Within ωB97M-V/C-PCM//B3LYP-D4, the aqueous cleavage of the Si-O bond of Si(OH)2-O in the ring Si(OH)2O(Si(OH)2O)3 (a cluster model of SiO2) by water (helped by H3PO4) (3 additional explicit H₂O, etchant at 1 mol L⁻¹, alternative pathway (associative) rather than the lowest found) (remark: this method missed its lab check) is found to have a Gibbs energy barrier at 25 °C (largest rise from the reactants or any minimum reached first) of 93.4 kJ/mol.
the aqueous cleavage of the Ge-O bond of Ge(GeH3)3-OH (a cluster model of germanium) by H2O2 (keeping its O-O bond) (3 further explicit waters, etchant at 1 mol/L, an alternative to the lowest path found, direct path with no adduct) was studied in r2SCAN-D4/SMD//B3LYP-D4 (remark: this method missed its lab check), where its Gibbs energy barrier at 25 °C (largest rise from the reactants or any minimum reached first) equals 93.7 kJ/mol.